DFT results

the Ru-In compound RuIn2 in P4/mmm, no. 123 was studied in r²SCAN, where its volume equals 21.1 Å³/atom.

the Ni-Ir compound Ni4Ir in I4/m, no. 87 was studied in r²SCAN, where its volume equals 11.4 Å³/atom.